Calculated properties

formula & symmetry & case & method & remark & top zone-centre optical mode [cm⁻¹] \\
\hline
RbLiZnF$_6$ & No. 149 & uniaxial strain ∥ [0001]: +1.5% & PET-OMAD-S (machine-learned potential) & without LO-TO splitting & 470 \\
InGa$_5$Sb$_6$ & No. 146 & +1% (0001) biaxial strain & r²SCAN & without LO-TO splitting & 214 \\
CuHg2GaSe4 & I-4 & +0.75% shear strain between [110] and [001] & PBEsol & without LO-TO splitting & 238 \\
W3MoS5Se3 & P3m1 & -0.8% uniaxial strain along [11-20] & HSE06+D3(BJ) & without LO-TO splitting & 499 \\
PbSnSTe & C2/m & - & PBEsol & without LO-TO splitting & 172 \\
Sr$_3$Ca$_3$Pt$_3$Ag$_2$Au & No. 5 & +1.2% (100) biaxial strain & PBEsol & without LO-TO splitting & 179 \\
Li$_2$AlIrO$_4$ & No. 10 & - & PBEsol & without LO-TO splitting & 606 \\
Ni$_3$S & No. 63 & - & r²SCAN & without LO-TO splitting & 431 \\